{"formula": "monoclinic SnTe5", "sg": "P2/m", "case": "(001)-oriented surface", "xc": "r²SCAN+rVV10", "workfunction [eV]": 4.73}
{"formula": "CaTi4SiN3", "sg": "Cmcm", "case": "(010) surface", "xc": "DFT-r2SCAN", "workfunction [eV]": 2.60}
{"formula": "beta-Ta", "sg": "P42/mnm", "case": "(310) surface", "experiment": "Ta (phase not stated): work function 4.25 eV (polycrystal, from Richardson plot, thermionic emission)", "xc": "DFT-r2SCAN", "workfunction [eV]": 4.07}
{"formula": "cubic AlIr2Sc", "sg": "Fm-3m", "case": "(210)-oriented surface", "xc": "DFT-r2SCAN", "workfunction [eV]": 3.87}
{"formula": "cubic PtRuSc2", "sg": "Fm-3m", "case": "(110)-oriented surface", "xc": "DFT-r2SCAN", "workfunction [eV]": 4.10}
{"formula": "orthorhombic AlNi2Nd2", "sg": "Immm", "case": "(011)-oriented surface, no spin", "xc": "DFT-r2SCAN", "workfunction [eV]": 2.59}
{"formula": "hexagonal Sn3Hf5", "sg": "P6_3/mcm", "case": "(11-20)-oriented surface", "xc": "DFT-r2SCAN", "workfunction [eV]": 4.58}
{"formula": "orthorhombic GaZrSc3Si2Te", "sg": "Cmcm", "case": "(010)-oriented surface", "xc": "r²SCAN+rVV10", "workfunction [eV]": 3.85}
{"formula": "orthorhombic AlZr4C2", "sg": "Cmcm", "case": "(001)-oriented surface", "xc": "DFT-r2SCAN", "workfunction [eV]": 3.57}
{"formula": "ε-Ti2N", "sg": "P42/mnm", "case": "(310) surface", "xc": "DFT-r2SCAN", "workfunction [eV]": 4.07}
{"formula": "hexagonal Mo2W2C3", "sg": "P6_3/mmc", "case": "(10-10)-oriented surface", "xc": "DFT-r2SCAN", "workfunction [eV]": 4.93}
{"formula": "NdCoOsSi2", "sg": "I-4m2", "case": "(001) surface, no spin", "xc": "DFT-r2SCAN", "workfunction [eV]": 2.11}
{"formula": "orthorhombic Cu3Co4Hf4Mg3Sb7", "sg": "Imm2", "case": "(010)-oriented surface, no spin", "xc": "DFT-r2SCAN", "workfunction [eV]": 4.16}
{"formula": "orthorhombic TiHf3Po2", "sg": "Pmma", "case": "(001)-oriented surface", "xc": "r²SCAN+D4", "workfunction [eV]": 3.58}
{"formula": "La2PbSb3Se2", "sg": "C2/m", "case": "(001) surface", "xc": "r²SCAN+rVV10", "workfunction [eV]": 4.06}
{"formula": "skutterudite IrSb3", "case": "(100)-oriented surface", "xc": "r²SCAN+rVV10", "workfunction [eV]": 4.64}
{"formula": "rhombohedral Ti8Hg4Mg8O11", "sg": "R-3m", "case": "(0001)-oriented surface", "xc": "DFT-r2SCAN", "workfunction [eV]": 4.20}
{"formula": "hexagonal WTa2C3", "sg": "P6_3mc", "case": "(10-10)-oriented surface", "xc": "DFT-r2SCAN", "workfunction [eV]": 4.08}
{"formula": "monoclinic Bi2AgTe4", "sg": "C2/m", "case": "(001)-oriented surface", "xc": "r²SCAN+rVV10", "workfunction [eV]": 5.48}
{"formula": "hexagonal Laves phase Co3Mn2Ge", "sg": "P6_3/mmc", "case": "(11-20)-oriented surface", "xc": "DFT-r2SCAN", "workfunction [eV]": 3.74}
{"formula": "rhombohedral AlTc7Nb6", "sg": "R-3", "case": "(21-30)-oriented surface", "xc": "DFT-r2SCAN", "workfunction [eV]": 3.95}
{"formula": "cubic Ru2ZrMg", "sg": "Fm-3m", "case": "(310)-oriented surface", "xc": "DFT-r2SCAN", "workfunction [eV]": 3.82}
{"formula": "orthorhombic RuNiW2", "sg": "Cmcm", "case": "(001)-oriented surface, no spin", "xc": "DFT-r2SCAN", "workfunction [eV]": 4.95}
{"formula": "tetragonal In4K", "sg": "I4/mmm", "case": "(102)-oriented surface", "xc": "DFT-r2SCAN", "workfunction [eV]": 3.47}